Computed values

## (001)-oriented ordered Sn0.5Si0.5O2 surface in No. 113, 11.9 Å thick
PBE results
electron affinity: 5.20 eV

## InSbTe3 in No. 160, two-dimensional crystal, 1 monolayer
PBE+D3 results
remark: doubtful
ionization potential: 4.82 eV

## (100)-oriented YMnSi surface in No. 129, 5.8 Å thick
PBEsol results
net moment: 0.54 μB per atom

## Be2CdZnTe3Se in Cm, (010) surface, 4.1 Å film
LDA results
ionization potential: 5.77 eV

## ordered AgAl0.75In0.25 in No. 187
PET-OMAD-S (machine-learned potential) results
elastic constant C44: 24.51 GPa
highest zone-centre vibration of the computed cell: 252.7 cm⁻¹
energy of mixing from AgAl and AgIn in the P-6m2 structure: 25.39 meV/atom
Poisson's ratio (Hill average): 0.390
longitudinal speed of sound in a polycrystal: 3.943 km/s
transverse speed of sound in a polycrystal: 1.677 km/s

## MoAl5 in No. 15, Al-site Ge (Ge_Al) (next to 10 Al and 2 Mo), site fraction 1/30
r2SCAN results
lattice constant a: 8.499 Å
lattice constant b: 4.900 Å
lattice constant c: 9.196 Å
mean distance from the doped site to its 12 nearest neighbours: 2.789 Å
change in volume per atom: 0.074 %

## Hf2ZrCN2 in No. 44, neutral N-site vacancy (V_N) (site 2 of 2), pure-element reservoirs, 30-atom supercell
PET-OMat-S (machine-learned potential) results
defect formation energy: 3.43 eV

## (110)-oriented CoAuSb4 surface in No. 10, 6.3 Å thick
PBEsol results
work function: 4.52 eV

## RhCuAl2 in No. 25, neutral Rh-site vacancy (V_Rh) (site 3 of 3), pure-element reservoirs, 24-atom supercell
SevenNet-l3i5 (machine-learned potential) results
remark: doubtful: it relaxed to a cell whose proportions differ from the given one's by over 8%
defect formation energy: 2.13 eV

## Rh3Pb2Se2 in No. 166, neutral Se-site vacancy (V_Se), calculated in a cell of 28 atoms
r2SCAN results
mean outward shift of the defect site's first shell of neighbours: -0.061 Å
largest shift of a host atom: 0.193 Å

## Si2CN4 in No. 41, neutral antisite N on the C sublattice (N_C), pure-element reservoirs, 28-atom supercell
MACE-MPA-0 (machine-learned potential) results
defect formation energy: 2.08 eV

## Bi2Sb2Te5Se in No. 1, neutral Bi-site vacancy (V_Bi) (next to 2 Se and 4 Te), pure-element reservoirs, 30-atom supercell
r2SCAN results
defect formation energy: 1.98 eV

## Sn2Si4C5Ge in No. 8, neutral native C interstitial (C_i), calculated in a cell of 36 atoms
r2SCAN+D3(BJ)-ATM+SOC results
density of states within about 0.4 eV of the Fermi level: 0.103 states/eV per atom

## ordered GeS0.5Se0.5, two-dimensional crystal, in-plane strain ε_xx = ε_yy = -1.2%
HSEsol results
electron affinity: 3.28 eV

## rocksalt titanium(III) nitride, neutral Ti-site vacancy (V_Ti), calculated in a cell of 32 atoms
PBE results
density of states within about 0.4 eV of the Fermi level: 0.429 states/eV per atom

## Pb6Sn2Se3Te5 in No. 38
AM05 results
energy of formation: -0.44 eV per atom

## (10-10)-oriented wurtzite aluminum monophosphide surface, 16.7 Å thick
PBE results
ionization potential: 5.69 eV

## (001)-oriented sodium metaantimonite surface in No. 15, 10.9 Å thick
TPSS results
electron affinity: 2.94 eV

## strontium zirconium trioxide in No. 127
PBEsol results
density: 5.464 g/cm³
mean distance to the nearest neighbour: 2.190 Å
lattice constant a: 5.748 Å
lattice constant c: 4.173 Å
mean distance from Zr to its 6 nearest neighbours: 2.086 Å
expt.: SrZrO3 (Pnma): density 5.48 g/cm³

## Co2NiSi6 in No. 164
LDA results
density of states within about 0.4 eV of the Fermi level: 0.229 states/eV per atom

## ordered In0.5Ga0.5N in No. 122
PBE results
lattice constant a: 4.820 Å
lattice constant c: 9.481 Å
density: 6.410 g/cm³
mean distance to the nearest neighbour: 2.031 Å
shortest distance between two atoms: 1.981 Å

## alumotantite (aluminum orthotantalate), (010) slab, 11.3 Å thick
PBEsol results
mean distance to the nearest neighbour: 1.839 Å
distance between the film's outermost nuclei: 10.08 Å
shortest distance between two atoms: 1.773 Å

## Pb5SSe2Te2 in R3m, (11-20) surface, 6.6 Å film
PBEsol results
ionization potential: 4.58 eV

## In2Ga2Se3Te in P3m1, neutral Te-on-Se antisite (site 3 of 3), 32-atom cell
PBE+D3(BJ) results
mean outward shift of the defect site's first shell of neighbours: 0.077 Å
largest shift of a host atom: 0.077 Å

## InBSb2 in No. 115, In-site Ge (Ge_In), site fraction 1/8
PBE results
remark: doubtful: it includes the strain energy of another functional's geometry
substitution energy: 0.46 eV

## wurtzite InP in P63mc, Ge substituting for P, 12.5% Ge
PBE results
lattice constant a: 4.208 Å
lattice constant c: 7.006 Å
mean distance from the doped site to its 4 nearest neighbours: 2.634 Å
change in volume per atom: 1.623 %

## (010)-oriented Hf2TiCN2 surface in No. 44, 4.5 Å thick
PBE+rVV10L results
work function: 2.67 eV

## (10-10)-oriented hcp elemental ruthenium surface, 14.1 Å thick
LDA results
remark: doubtful: it includes the strain energy of another functional's geometry
surface energy: 3.57 J/m²

## In3PSb2 in No. 156, In-site Sn (Sn_In) (next to 4 Sb), site fraction 1/12
PET-OMAD-S (machine-learned potential) results
substitution energy: 0.22 eV

## SnGeSe2 in Cmc21
HSE06@PBE results
calculated band gap: 0.51 eV

## MgCuO2 in I41/amd, neutral H interstitial, 32-atom cell
LDA results
density of states within about 0.4 eV of the Fermi level: 0.323 states/eV per atom

## InGaAsSb in No. 160
PBEsol results
density of states within about 0.2 eV of the Fermi level: 0.112 states/eV per atom